DFT results

* Pb2ZrTiO6 (R3m), hole carriers: r2SCAN with spin–orbit coupling highest power factor over relaxation time (300 K) 13 ×10¹⁰ W/(m K² s), highest power factor over relaxation time (600 K) 34 ×10¹⁰ W/(m K² s), highest power factor over relaxation time (900 K) 52 ×10¹⁰ W/(m K² s)